We ran rev-vdW-DF2 on GaMe3 adsorbed on Ir(111), with a quarter layer of O in fcc hollows (2×2) (coverage 0.98 per nm², reacted: split into GaCH3 (on Ir) and 2 × CH3 (on Ir), 2 Ga-C bonds opened) (remark: not checked against measurements; other products may be lower) and found that its reactive adsorption energy from the gas (negative if exothermic) is -3.01 eV.
We ran RPBE-D3//r²SCAN+rVV10 on acetylacetone (enol) adsorbed on hydroxylated monoclinic HfO2(-111), with 2.3 terminal OH, 2.3 bridging OH and 2.3 H2O per nm² (coverage 0.76 per nm², reacted: split into C5H7O2 (on Hf) and H (on O), 1 O-H bond opened) (remark: not checked against measurements; other products may be lower) and found that its reactive adsorption energy from the gas (negative if exothermic) is -0.98 eV.
We ran r²SCAN+rVV10 on SiCl₄ adsorbed on the clean Si-Co-Si-terminated CoSi₂(111) surface (coverage 0.91 per nm², reacted: split into SiCl2 (on Co) and 2 × Cl (on Co and Si), 2 Si-Cl bonds opened) (remark: not checked against measurements; other products may be lower) and found that its reactive adsorption energy from the gas (negative if exothermic) is -1.46 eV.
When AsH₃ on hydroxylated rutile SnO₂ (110) with 4.7 on-top OH and 4.7 bridging OH groups per nm² (coverage 0.78 per nm², reacted: split into AsH2 (on O) and H (on O), 1 As-H bond opened) is calculated with r²SCAN+rVV10 (remark: not checked against measurements; electrons probably enter the slab's conduction band, so it's sensitive to the cell and method; depends on the slab's thickness; other products may be lower), the reactive adsorption energy from the gas (negative if exothermic) is 0.68 eV.
We ran r²SCAN+rVV10 on AlMe3 adsorbed on hydroxylated α-Al2O3(1-102), with 4.1 terminal OH and 4.1 bridging OH per nm² (coverage 0.82 per nm², reacted: split into AlC2H6 (on Al and O) and CH3 (on Al), 1 Al-C bond opened) (remark: not checked against measurements; counts from the monomer, though the vapour can be largely dimers; other products may be lower) and found that its reactive adsorption energy from the gas (negative if exothermic) is -2.45 eV.
When ZnEt2 adsorbed on bare β-Ga2O3(010) (coverage 0.73 per nm², reacted: split into ZnC2H5 (on Ga and O) and C2H5 (on Ga), 1 Zn-C bond opened) is calculated with HSE06-D3//r²SCAN+rVV10 (remark: not checked against measurements; the surface is metastable, as it has a lower form; other products may be lower), the reactive adsorption energy from the gas (negative if exothermic) is -3.27 eV.
We ran RPBE on clean RuO₂(110) with adsorbed H₂S (coverage 0.85 per nm², reacted: split into SH (on Ru) and H (on O), 1 S-H bond opened) (remark: the same calculation in r2SCAN+rVV10 missed its lab check; the slab's magnetism is unchecked; other products may be lower) and found that its reactive adsorption energy from the gas (negative if exothermic) is -1.24 eV.
When clean GaN(10-10) with adsorbed SiCl₄ (coverage 1.01 per nm², reacted: split into SiCl3 (on Ga and N) and Cl (on Ga), 1 Si-Cl bond opened) is calculated with ωB97M-V//r²SCAN+rVV10 (remark: not checked against measurements; other products may be lower), the reactive adsorption energy from the gas (negative if exothermic) is -3.20 eV.
When GaEt3 adsorbed on bare Si(100), with buckled dimers (p(2×2)) (coverage 0.85 per nm², reacted: split into GaC4H10 (on Si) and C2H5 (on Si), 1 Ga-C bond opened) is calculated with r²SCAN+rVV10 (remark: this method missed its lab check; other products may be lower), the reactive adsorption energy from the gas (negative if exothermic) is -3.16 eV.
We ran rev-vdW-DF2 on W(CO)6 adsorbed on bare Cu(111) (coverage 1.14 per nm², reacted: split into WC5O5 (on Cu) and CO (on Cu), 1 W-C bond opened) (remark: the same calculation in r2SCAN+rVV10 missed its lab check; other products may be lower) and found that its reactive adsorption energy from the gas (negative if exothermic) is -1.16 eV.
We ran RPBE on HF adsorbed on bare Mo(110) (coverage 0.89 per nm², reacted: split into F (on Mo) and H (on Mo), 1 F-H bond opened) (remark: the same calculation in r2SCAN+rVV10 missed its lab check; other products may be lower) and found that its reactive adsorption energy from the gas (negative if exothermic) is -1.53 eV.
We ran ωB97M-V//r²SCAN+rVV10 on BuPO3H2 adsorbed on hydroxylated monoclinic ZrO2(-111), with 4.5 bridging OH per nm² (coverage 0.75 per nm², reacted: split into C4H10PO3 (on Zr) and H (on O), 1 O-H bond opened) (remark: not checked against measurements; other products may be lower) and found that its reactive adsorption energy from the gas (negative if exothermic) is -2.97 eV.
We ran r²SCAN+rVV10 on SiCl4 adsorbed on bare Ti(0001) (coverage 0.84 per nm², reacted: split into Si (on Ti) and 4 × Cl (on Ti), 4 Si-Cl bonds opened) (remark: this method missed its lab check; the slab's magnetism is unchecked; the slab's magnetism is probably much exaggerated; other products may be lower) and found that its reactive adsorption energy from the gas (negative if exothermic) is -8.99 eV.
When SiH₄ on the clean TiN(111) surface, Ti-terminated (coverage 1.08 per nm², reacted: split into SiH2 (on Ti) and 2 × H (on Ti), 2 Si-H bonds opened) is calculated with vdW-DF2 (remark: the same calculation in r2SCAN+rVV10 missed its lab check; the program warned about an electronic state; may include a change of the slab's magnetic state), the reactive adsorption energy from the gas (negative if exothermic) is -3.84 eV.
When InMe3 adsorbed on bare Si0.5Ge0.5(100), with buckled dimers (p(2×2)) (coverage 0.82 per nm², reacted: split into InCH3 (on Ge and Si), CH3 (on Ge) and CH3 (on Si), 2 In-C bonds opened) is calculated with HSE06-D3//r²SCAN+rVV10 (remark: the same calculation in r2SCAN+rVV10 missed its lab check; one random arrangement of the alloy), the reactive adsorption energy from the gas (negative if exothermic) is -4.30 eV.
We ran r²SCAN+rVV10 on AlMe2Cl adsorbed on bare diamond(100), with symmetric dimers (2×1) (coverage 0.99 per nm², reacted: split into AlCH2Cl (on C), CH3 (on C) and H (on C), 1 Al-C and 1 C-H bonds opened) (remark: this method missed its lab check; counts from the monomer, though the vapour can be largely dimers; other products may be lower) and found that its reactive adsorption energy from the gas (negative if exothermic) is -6.85 eV.
We ran RPBE-D3//r²SCAN+rVV10 on SiH₃(NiPr₂) on hydroxylated wurtzite ZnO (10-10) with 3.0 on-top OH, 3.0 bridging OH and 3.0 co-adsorbed H₂O molecules per nm² (coverage 0.75 per nm², reacted: SiC6H18N (with H from the surface, on O), 1 Si-H bond opened and 1 N-H bond formed) (remark: not checked against measurements; other products may be lower) and found that its reactive adsorption energy from the gas (negative if exothermic) is -0.91 eV.
When B2H6 adsorbed on amorphous Si3N4 with 4.3 NH2 and 4.3 NH per nm² (coverage 0.86 per nm², reacted: 1 of its B on 1 N, rearranged, and in the adsorbate 1 B-H bond opened) is calculated with HSE06-D3//r²SCAN+rVV10 (remark: not checked against measurements; one small patch, and a learned potential made the glass; the surface is metastable, as it has a lower form; other products may be lower), the reactive adsorption energy from the gas (negative if exothermic) is -1.09 eV.
When SiMeCl3 adsorbed on bare Ge(100), with buckled dimers (p(2×2)) (coverage 0.78 per nm², reacted: split into SiCH3Cl2 (on Ge) and Cl (on Ge), 1 Si-Cl bond opened) is calculated with RPBE-D3//r²SCAN+rVV10 (remark: the same calculation in r2SCAN+rVV10 missed its lab check; other products may be lower), the reactive adsorption energy from the gas (negative if exothermic) is -1.39 eV.
We ran vdW-DF2 on clean NiAl(110) with adsorbed H₂O₂ (coverage 1.08 per nm², reacted: split into 2 × OH (on Al and Ni), 1 O-O bond opened) (remark: the same calculation in r2SCAN+rVV10 missed its lab check; other products may be lower) and found that its reactive adsorption energy from the gas (negative if exothermic) is -5.06 eV.
We ran r²SCAN+rVV10 on SiH3(NMe2) adsorbed on bare RuAl(110) (coverage 1.00 per nm², reacted: split into SiC2H7N (on Al and Ru) and 2 × H (on Ru), 2 Si-H bonds opened) (remark: this method missed its lab check; other products may be lower) and found that its reactive adsorption energy from the gas (negative if exothermic) is -4.00 eV.
When hexafluoroacetylacetone (enol) adsorbed on amorphous InGaZnO4 with 6.9 OH per nm² (coverage 0.86 per nm², reacted: split into C5HO2F6 (on Ga) and H (on O), 1 O-H bond opened) is calculated with HSE06-D3//r²SCAN+rVV10 (remark: not checked against measurements; one small patch, and a learned potential made the glass; the surface is metastable, as it has a lower form; other products may be lower), the reactive adsorption energy from the gas (negative if exothermic) is -1.68 eV.
When Si2Cl6 adsorbed on bare anatase TiO2(101) (coverage 0.86 per nm², reacted: split into SiOCl3 (with O from the surface, unbound), Cl (on Ti) and SiCl2 (on O), 1 Si-Si and 1 Si-Cl bonds opened) is calculated with RPBE-D3//r²SCAN+rVV10 (remark: not checked against measurements; electrons probably enter the slab's conduction band, so it's sensitive to the cell and method; other products may be lower), the reactive adsorption energy from the gas (negative if exothermic) is -1.58 eV.
When AlCl₃ adsorbed on α-cristobalite SiO₂(101) with 4.9 OCH₃ per nm² (coverage 0.61 per nm², reacted: split into AlCl2 (on O) and CH3Cl (with CH3 from the surface, unbound), 1 Al-Cl bond opened) is calculated with HSE06-D3//r²SCAN+rVV10 (remark: not checked against measurements; counts from the monomer, though the vapour can be largely dimers; other products may be lower), the reactive adsorption energy from the gas (negative if exothermic) is -1.68 eV.
When OH on θ-TaN(0001) with a full NH layer in place of the next N layer (coverage 1.12 per nm², reacted: OH2 (with H from the surface, unbound)) is calculated with r²SCAN+rVV10 (remark: not checked against measurements; an idealized termination; other products may be lower), the reactive adsorption energy from the gas (negative if exothermic) is -2.51 eV.
We ran HSE06-D3//r²SCAN+rVV10 on NH₃ adsorption on AlN(0001) covered by OH on 0.75 and H₂O on 0.25 of the top Al atoms (coverage 1.00 per nm², reacted: NH4 (with H from the surface, unbound)) (remark: not checked against measurements; the slab has an unscreened polarization field; the surface is metastable, as it has a lower form; other products may be lower) and found that its reactive adsorption energy from the gas (negative if exothermic) is -0.87 eV.
When DEZ adsorbed on the clean Ru(0001) surface (coverage 0.63 per nm², reacted: split into ZnC2H5 (on Ru) and C2H5 (on Ru), 1 Zn-C bond opened) is calculated with r²SCAN+rVV10 (remark: this method missed its lab check), the reactive adsorption energy from the gas (negative if exothermic) is -2.70 eV.
We ran r²SCAN+rVV10 on clean InP(110) with adsorbed Cl₂ (coverage 0.68 per nm², reacted: split into Cl (on In) and Cl (on P), 1 Cl-Cl bond opened) (remark: this method missed its lab check; other products may be lower) and found that its reactive adsorption energy from the gas (negative if exothermic) is -3.39 eV.
We ran ωB97M-V//r²SCAN+rVV10 on trisilylamine adsorbed on bare Cu2O(111) (coverage 0.81 per nm², reacted: split into Si3NH8 (on Cu and O) and H (on Cu), 1 Si-H bond opened) (remark: not checked against measurements; the surface is metastable, as it has a lower form; other products may be lower) and found that its reactive adsorption energy from the gas (negative if exothermic) is -3.29 eV.
When SiH2I2 adsorbed on W(110), with half a layer of O in threefold hollows (2×1) (coverage 0.88 per nm², reacted: split into SiH2I (on W) and I (on W), 1 I-Si bond opened) is calculated with r²SCAN+rVV10 (remark: not checked against measurements; other products may be lower), the reactive adsorption energy from the gas (negative if exothermic) is -2.50 eV.